Calculated properties

LDA gives Cd4S2TeSe (Pm) a formation energy of -0.54 eV per atom.

PBE gives Al2In6As5PSb2 (Imm2) a formation energy of -0.25 eV per atom.